{"compound": "alpha-bismuth selenide", "system": "interstitial chromium atom", "method": "r2SCAN+rVV10", "remark": "a lower state may be missing", "unpaired electron number in the q = +3 state": 3, "unpaired electron number in the q = +2 state": 4, "unpaired electron number in the q = +1 state": 5, "on-site magnetic moment of Cr in the +3 charge state, integrated over the PAW sphere [Bohr magnetons]": 2.89, "on-site magnetic moment of Cr in the +2 charge state, integrated over the PAW sphere [Bohr magnetons]": 3.31, "on-site magnetic moment of Cr in the +1 charge state, integrated over the PAW sphere [Bohr magnetons]": 3.59}
{"compound": "Cl on O's site in amorphous In-Ga-Zn oxide (In:Ga:Zn = 10:1:1)", "system": "at an O site originally bonded to Ga at 1.86 Å, Ga at 1.87 Å, Zn at 1.97 Å", "method": "HISS", "remark": "a learned potential made the glass; not checked against measurements; one site in one model", "reaction energy for filling the oxygen vacancy with ½Cl₂ (charge state 0 → +1, Fermi level at the CBM, negative if favorable) [eV]": -3.86, "reaction energy for filling the oxygen vacancy with ½Cl₂ (charge state +2 → +1, Fermi level at the CBM, negative if favorable) [eV]": -2.39}
{"compound": "the gas-phase abstraction Cu(Me-amd) + NH2 → Cu(CH3NC(CH3)NCH2) + NH3", "system": "Me-amd: N,N'-dimethylacetamidinate", "method": "transition-state theory with Eckart tunneling on ωB97M-V//ωB97X-D3(BJ)", "remark": "not checked against measurements; in ωB97M-V at 300 °C it's limited by collisions, so only an upper bound; overstated, as the saddle lies below the reactants; the pair may be trapped as a complex", "log10 of the bimolecular rate constant in cm³/(molecule·s) at 100 °C (high-pressure limit)": -9.2, "log10 of the bimolecular rate constant in cm³/(molecule·s) at 200 °C (high-pressure limit)": -9.2, "log10 of the bimolecular rate constant in cm³/(molecule·s) at 300 °C (high-pressure limit)": -9.1, "log10 of the bimolecular rate constant in cm³/(molecule·s) at 400 °C (high-pressure limit)": -9.1}
{"compound": "an S vacancy with added 2 H near the interface of amorphous Al2O3 on monolayer MoS2", "system": "1.5 Å into the monolayer MoS2 from interface 1", "method": "HSE06+D3(BJ)", "remark": "one site in one model", "net spin polarization N↑ − N↓ in charge state +1 [Bohr magnetons]": 1, "Hirshfeld spin moment of the Mo atom carrying the most spin, charge state +1 [Bohr magnetons]": 0.73}
{"compound": "clean iridium (111) surface", "system": "ordered monolayer of the alcohol C18H38O (R-OH → RO* + ½ H2, R = octadecyl), 2-molecule cell, 4.49 molecules/nm²", "method": "optB88-vdW on rev-vdW-DF2 geometries", "remark": "not checked against measurements; a thicker slab probably binds a little more strongly", "ΔE_rxn per molecule (vs uncoated surface + gas, negative if favourable) [eV]": -2.11}
{"compound": "amorphous In-Ga oxide (In:Ga = 1:1)", "system": "O atom (bonded to 1 In and 2 Ga; 2.65 Å from the defect) at an O vacancy holding one H (charge +1; as H on metal; the missing O was bonded to 3 In and 1 Ga; nearest metals Ga at 1.9 Å, In at 2.3 Å, In at 2.6 Å, In at 2.7 Å and Ga at 3.6 Å)", "method": "r2SCAN meta-GGA", "remark": "not checked against measurements; a learned potential made the glass; without the cell's charged background, about 0.2 eV higher per unit of positive charge; with the core hole its sign may differ", "O 1s XPS binding energy shift (initial-state approximation) referenced to the mean of all O sites in the defect-free film [eV]": 0.69, "initial-state chemical shift of the O 1s XPS binding energy from the same atom's defect-free value [eV]": 0.29}
{"compound": "rock salt Al0.67Sc0.33N with Ca on 4.17% of the cation sites and Hf on 4.17% of the cation sites", "system": "stress-free, one quasi-random Al28Sc16Hf2Ca2N48 cell", "method": "HSE06 on r2SCAN+rVV10 geometries", "remark": "not checked against measurements", "VBM relative to wurtzite, aligned at the anions [eV]": 1.07, "conduction-band offset relative to the wurtzite phase, aligned at the anions [eV]": -0.95}
{"compound": "reaction Ti(CH3)2Cp2* → Ti(cyclo[CCHCHCHCH])(CH3)2(Cp)* + H* on Si-terminated C54-TiSi2(111) precovered with 7.7 CH3 per nm²", "system": "A = 1.82 nm²", "method": "RPBE//rev-vdW-DF2", "remark": "the surface itself rearranges", "apparent activation energy relative to the gas-phase reactant [eV]": 4.20}
{"compound": "amorphous Ga-Zn oxide (Ga:Zn = 1:1)", "system": "Ga atom (neighbours O at 1.84, 1.86 and 1.96 Å; H at 1.55 Å; nearest metal Ga at 3.12 Å; 1.55 Å from the defect) at an O vacancy holding one H (charge 0; as H on metal; the missing O was bonded to 2 Ga and 1 Zn; nearest metals Ga at 1.8 Å, Ga at 1.8 Å, Ga at 3.5 Å, Zn at 3.6 Å and Zn at 3.6 Å)", "method": "r2SCAN meta-GGA", "remark": "not checked against measurements; a learned potential made the glass; this method's Ga and In couplings were 30 to 70% too small in two measured radicals; the isotropic part lacks core polarization; this form is never the stable one in HSE06", "isotropic component of the ⁶⁹Ga hyperfine coupling tensor [MHz]": 167, "principal hyperfine parameter A_ii(⁶⁹Ga), smallest by absolute value [MHz]": 152, "principal value of A(⁶⁹Ga) with the second-largest magnitude [MHz]": 153, "⁶⁹Ga hyperfine principal value (largest in magnitude) [MHz]": 198}
{"compound": "Mo", "space_group": "Im-3m", "system": "B-C pair (interstitial B and interstitial C), 108-site supercell", "method": "RPBE on rescaled r2SCAN geometries", "remark": "not checked against measurements; the interaction reaches far, so further shells and periodic images may matter; only an order of magnitude, with no vibrational entropy", "base-10 logarithm of the mass-action constant for pair formation at 100 °C (dilute solution, concentrations per host atom)": 5.5, "base-10 logarithm of the mass-action constant for pair formation at 400 °C (dilute solution, concentrations per host atom)": 3.3}
{"compound": "alpha-gallium nitride", "system": "magnesium-vacancy pair (Mg_Ga–V_Ga), spin-polarized, total moment 2 μB at charge state -2 and 1 μB at charge state -3", "method": "HSE06 hybrid DFT", "remark": "the pair isn't bound at some charges", "charge-state transition level (-2/-3) referenced to the VBM [eV]": 2.18, "charge-state transition level (-2/-3) under the CBM [eV]": 1.03}
{"compound": "titanium monosilicide (TiSi)", "space_group": "Pnma", "system": "interstitial helium atom, most stable position, He coordination: 4 Ti + 2 Si", "method": "r2SCAN meta-GGA", "partial charge on helium from Bader analysis [e]": -0.16, "QTAIM atomic basin volume of He [Å^3]": 4.1}
{"compound": "SiCl(CH₃)₃ + CH₃ → SiCl(CH₂)(CH₃)₂ + CH₄ (abstraction, gas phase)", "method": "transition-state theory with Eckart tunneling on ωB97M-V//ωB97X-D3(BJ)", "log10 of the bimolecular rate constant in cm³/(molecule·s) at 100 °C (high-pressure limit)": -19.0, "log10 of the bimolecular rate constant in cm³/(molecule·s) at 200 °C (high-pressure limit)": -17.8, "log10 of the bimolecular rate constant in cm³/(molecule·s) at 300 °C (high-pressure limit)": -17.0, "log10 of the bimolecular rate constant in cm³/(molecule·s) at 400 °C (high-pressure limit)": -16.4}
{"compound": "amorphous mixed oxide of indium, gallium and zinc in the atomic proportions 1:4:1", "system": "In atom (neighbours O at 2.03, 2.12, 2.12, 2.25 and 2.31 Å; nearest metal Ga at 2.99 Å; 2.46 Å from the defect) at an O vacancy (charge +2; the missing O was bonded to 3 In and 1 Ga; nearest metals In at 2.4 Å, In at 2.5 Å, In at 2.5 Å, Ga at 2.5 Å and Ga at 3.2 Å)", "method": "r2SCAN meta-GGA", "remark": "such values missed their lab check, which had only other elements; a learned potential made the glass; includes a lasting rearrangement of the glass", "¹¹⁵In quadrupolar coupling constant C_Q [MHz]": 273, "EFG tensor asymmetry": 0.37}
{"compound": "titanium trialuminide (TiAl₃)", "space_group": "I4/mmm", "system": "diffusion of interstitial phosphorus, migration through the Al site with P kicking out its occupant, in the [001] direction of maximum diffusivity, 1 bar P2 atmosphere, extrapolated from infinite dilution without compound formation", "method": "PBEsol + harmonic transition-state theory on rescaled r2SCAN geometries and vibrations", "remark": "not checked against measurements", "log10 permeability in atoms/(m·s) at 100 °C": -2.6, "log10 permeability in atoms/(m·s) at 400 °C": 6.7, "log10 permeability in atoms/(m·s) at 800 °C": 11.1}
{"compound": "single Zn adatom on TiN(111) with 1 ML of O occupying the sites of the next N layer", "method": "transition-state theory on RPBE", "remark": "the same calculation in r2SCAN+rVV10 missed its lab check on barriers; the search for paths was incomplete; an idealized termination; the prefactor is assumed, and may be tenfold off; only a scale, as the barrier is under 3 kT", "hopping rate per path in the easiest direction at 25 °C [s⁻¹]": 6e+12, "hopping rate per path in the easiest direction at 100 °C [s⁻¹]": 7.5e+12, "hopping rate per path in the easiest direction at 250 °C [s⁻¹]": 1.1e+13, "hopping rate per path in the easiest direction at 400 °C [s⁻¹]": 1.4e+13}